Calculated properties

- wurtzite AlN (P63mc), Hf on Al's site next to O on N's site, charge +1, spin 1/2, about C1 symmetry, nucleus: N with 4 Al at 1.88 to 1.89 Å, 3.55 Å from the atom with the most spin: HSE06 isotropic ¹⁴N hfcc 28.8 MHz, axial part b of the ¹⁴N hyperfine interaction (A∥ = a_iso + 2b) 2.43 MHz, ¹⁴N nuclear quadrupole coupling constant 0.20 MHz, EFG asymmetry (V_xx − V_yy)/V_zz 0.73, spin-up minus spin-down electron count in the atom's Voronoi cell 0.061 electrons, PAW-sphere s spin population of the atom 0.010 electrons